Simulation summary

Formula	Case	Method	Remark	Result
bare cubic TaN(100), distorted	acetylacetone (enol) adsorbed, 1.54 nm² cell	transition-state theory on rev-vdW-DF2//r2SCAN+rVV10	not checked against measurements; a structure isn't fully relaxed; its electronic state is in doubt; the ideal slab's distortion is peculiar to this cell	Arrhenius E$_{des}$ for intact molecular desorption at 250 °C 2.95 eV; log10 k$_{des}$ (k$_{des}$ in s⁻¹) for desorption of the intact molecule at 150 °C -15.0; log10 k$_{des}$ (k$_{des}$ in s⁻¹) for desorption of the intact molecule at 250 °C -8.3; log10 k$_{des}$ (k$_{des}$ in s⁻¹) for desorption of the intact molecule at 350 °C -3.7; log10 k$_{des}$ (k$_{des}$ in s⁻¹) for desorption of the intact molecule at 450 °C -0.4
bare ruthenium(0001)	tricarbonyl(trimethylenemethane)ruthenium adsorbed on a full inhibitor layer of phenol (bound by phenol → C6H5O* + ½ H2; 2.5 per nm²), 1.57 nm² cell	r2SCAN+rVV10	-	smallest separation between an H atom of the molecule and an O atom of an inhibitor 2.30 Å; elevation of the precursor's Ru above the highest non-hydrogen atom of the undisturbed layer 3.8 Å; total Bader charge of the adsorbed molecule -0.01 e
bare copper(111)	reaction Ru(tmm)(CO)3 → Ru(CO)3* + tmm* (Ru(tmm)(CO)3 = tricarbonyl(trimethylenemethane)ruthenium) at a full inhibitor layer of isopropanol (bound by iPrOH → C3H7O* + ½ H2; 3.4 per nm²), less one molecule per cell,, 1.48 nm² cell, gas at 10 Pa	transition-state theory on optB88-vdW//r2SCAN+rVV10	not checked against measurements; from a constrained structure, not a true saddle; the inhibitors move aside, over an unknown barrier; the product can fall back, so it assumes a further step that takes 1 s; the top may be a constrained point on the way into the layer; with estimated vibrations	base-10 logarithm of the per-site net rate in s⁻¹ at 150 °C, assuming no competing reactions -11.0; base-10 logarithm of the per-site net rate in s⁻¹ at 250 °C, assuming no competing reactions -11.5; base-10 logarithm of the per-site net rate in s⁻¹ at 350 °C, assuming no competing reactions -11.7
α-cristobalite SiO2(101) with 4.9 single silanols per nm²	reaction O-H* + Ru(EtCp)2 → O-Ru(EtCp)* + EtCpH (Ru(EtCp)2 = bis(ethylcyclopentadienyl)ruthenium) at a full inhibitor layer of (dimethylamino)trimethylsilane (bound by SiMe3(NMe2) + H* → SiC3H9* + C2H7N; 2.5 per nm²), less one molecule per cell,, 1.63 nm² cell, gas at 10 Pa	transition-state theory on ωB97M-V//r2SCAN+rVV10	not checked against measurements; the separated products may be too high; with estimated vibrations	log10 of the first-order rate constant for desorption of the gaseous product in s⁻¹ at 250 °C 10.6
amorphous HfO$_2$ with 6.7 OH per 100 Å² of surface	reaction O-H* + HfCpCl3 → O-HfCl3* + CpH (HfCpCl3 = trichloro(cyclopentadienyl)hafnium) at a full inhibitor layer of aniline (bound by aniline + OH* → C6H6N* + H2O; 4.2 per nm²), less one molecule per cell,, 1.19 nm² cell	HSE06-D3(BJ)//r2SCAN+rVV10	not checked against measurements; one patch of a glass that a learned potential made	E$_{TS}$ − E(separated reactants) 0.60 eV; energy barrier with respect to the adsorbed state 1.53 eV; E$_{TS}$(inhibited) − E$_{TS}$(uninhibited), each at its best site 1.91 eV; reaction energy to the adsorbed products, relative to the separated reactants 0.03 eV; reaction energy from the separated reactants to the separated products 0.40 eV
amorphous Al$_2$O$_3$ with 7.2 OH per 100 Å² of surface	MoOF4 adsorbed on a full inhibitor layer of acetylacetone (enol) (bound by Hacac + OH* → C5H7O2* + H2O; 3.6 per nm²), less one molecule per cell,, 1.11 nm² cell, gas at 10 Pa	transition-state theory on rev-vdW-DF2//r2SCAN+rVV10	not checked against measurements; one patch of a glass that a learned potential made; the slab has a lower form; with estimated vibrations	log10 of the equilibrium fractional coverage by the intact molecule at 400 °C, ignoring reactions -6.7
wurtzite-structure (B4) CoO(0001) with 5.7 bridging OH per nm², standing in for the native oxide of cobalt	reaction Ru(tmm)(CO)3 → C7H5O3Ru* + H* (by C-H scission, and then H2O leaves to the gas; Ru(tmm)(CO)3 = tricarbonyl(trimethylenemethane)ruthenium) at a full inhibitor layer of aniline (bound by aniline + OH* → C6H6N* + H2O; 3.6 per nm²), less one molecule per cell,, 1.40 nm² cell	HSE06-D3(BJ)//r2SCAN+rVV10	not checked against measurements; an unconfirmed saddle	E$_{TS}$ − E(separated reactants) 0.41 eV; energy barrier with respect to the adsorbed state 1.15 eV; E$_{TS}$(inhibited) − E$_{TS}$(uninhibited), each at its best site 0.14 eV
amorphous InGaZnO$_4$ with 6.9 OH per 100 Å² of surface	reaction O-H* + RuCp2 → O-Ru(C5H5)* + CpH (RuCp2 = bis(cyclopentadienyl)ruthenium), 1.16 nm² cell, gas at 10 Pa	transition-state theory on r2SCAN+rVV10	this method missed its lab check on sticking probabilities; one patch of a glass that a learned potential made; the slab has a lower form; with estimated vibrations	log10 of the frequency factor for reaction of the adsorbed molecule in s⁻¹ at 250 °C 11.8; log10[k(250 °C)/s⁻¹] for the adsorbed precursor state reacting -6.1